Calculated properties

When a sheet of Bi3SbTa4Se16 is calculated with DFT (PBEsol), the average distance from each atom to its closest neighbor is 2.622 Å, the separation of the outermost nuclei along the surface normal is 3.459 Å, the length of lattice vector a is 13.46 Å, the cell length b is 14.22 Å, the average distance between Sb and its 6 nearest neighbours is 2.847 Å and the average distance between Bi and its 6 nearest neighbours is 2.919 Å.